Calculated properties

Cs₂BrClF₄ (P2/m, no. 10) | DFT (PBEsol) (remark: doubtful) | electron effective mass m*: 3.09 m₀
KCdIrH₆ (F4̄3m, no. 216) | N12 | electron effective mass m*: 1.07 m₀
Li₃TaSe₃S (Cm, no. 8) | DFT (PBEsol) | electron effective mass m*: 1.24 m₀
LiAuO₂ (Cmcm, no. 63) | r2SCAN meta-GGA | electron effective mass m*: 0.86 m₀